{"compound": "W₂MoVS₈", "space_group": "Imm2", "method": "GFN1-xTB (tight binding)", "remark": "doubtful: it relaxed to a cell whose proportions differ from the given one's by over 8%", "average DOS within approximately ±0.4 eV of the Fermi level [states/eV per atom]": 0.476}
{"compound": "CaRh₃Ga₂", "space_group": "P6/mmm", "system": "zinc at the gallium position, 1-in-12 replacement", "method": "r2SCAN meta-GGA", "average DOS within approximately ±0.4 eV of the Fermi level [states/eV per atom]": 0.546}
{"compound": "IrCo14Ni", "space_group": "P4/mmm", "system": "Au substituting for Co (site 5 of 5), 1 in 28", "method": "r2SCAN+rVV10", "average DOS within approximately ±0.4 eV of the Fermi level [states/eV per atom]": 0.819, "spin polarization ratio near the Fermi energy [%]": -66.37, "cell spin magnetic moment [Bohr magnetons]": 53.84, "highest spin magnetic moment among all atomic sites [Bohr magnetons]": 2.031}
{"compound": "Au₄Ag₇", "space_group": "P6̄m2", "system": "platinum at the gold position (11-fold site), 1-in-16 replacement", "method": "MS-B86bl", "average DOS within approximately ±0.4 eV of the Fermi level [states/eV per atom]": 0.284}
{"compound": "Ba₃Au₂Zn₂P₄", "space_group": "P3̄m1", "system": "neutral phosphorus-on-gold antisite, 33 atoms per supercell", "method": "HSE12", "average DOS within approximately ±0.4 eV of the Fermi level [states/eV per atom]": 0.086}
{"compound": "V5Ga3", "space_group": "Fmmm", "system": "neutral V vacancy (11-fold site), 32-atom cell", "method": "r2SCAN meta-GGA", "average DOS within approximately ±0.4 eV of the Fermi level [states/eV per atom]": 0.685}
{"compound": "Au₅AgGa", "space_group": "P4/mmm", "method": "r2SCAN-L", "average DOS within approximately ±0.4 eV of the Fermi level [states/eV per atom]": 0.290}
{"compound": "Sr₂MgPd₄Si₃", "space_group": "P4̄m2", "system": "neutral silicon self-interstitial, 40 atoms per supercell", "method": "HSE06 hybrid DFT", "average DOS within approximately ±0.4 eV of the Fermi level [states/eV per atom]": 0.364}
{"compound": "LaAuAl", "space_group": "Imm2", "system": "neutral lanthanum-on-gold antisite, 24 atoms per supercell", "method": "r2SCAN meta-GGA", "average DOS within approximately ±0.4 eV of the Fermi level [states/eV per atom]": 0.657}
{"compound": "Zn₂Ga₂Al₃", "space_group": "P1̄", "method": "DFT (PBEsol)", "average DOS within approximately ±0.4 eV of the Fermi level [states/eV per atom]": 0.370}
{"compound": "Ba₃MgAg₂", "space_group": "P4/mmm", "system": "neutral silver-on-magnesium antisite, 24 atoms per supercell", "method": "r2SCAN meta-GGA", "average DOS within approximately ±0.4 eV of the Fermi level [states/eV per atom]": 0.865}
{"compound": "MgIr₂O₆", "space_group": "P4₂/mnm", "method": "MS0", "average DOS within approximately ±0.4 eV of the Fermi level [states/eV per atom]": 0.461}